Computed values

TmAgH (space group P4/mmm) by DFT-r2SCAN (remark: 4f moments left out) -> net magnetization 0.11 μB per atom
MnCr2NbO8 (space group Imm2) by r2SCAN+U -> net magnetization 0.67 μB per atom
Ba3Al2P4 (space group C2/c) by r2SCAN+rVV10 -> net magnetization 0.00 μB per atom
LiSc7Mg2 (space group P-6m2) by DFT-PBE -> net magnetization 0.22 μB per atom
La2O2I (space group P4/nmm) by r2SCAN+rVV10 -> net magnetization 0.00 μB per atom
Fe3O2(SO4)2 (space group P-1) by DFT-r2SCAN -> net magnetization 0.27 μB per atom
HfNI (space group R-3m) by r2SCAN+D3 -> net magnetization 0.00 μB per atom
NaBaLuCl6 (space group P-31c) by DFT-PBE -> net magnetization 0.00 μB per atom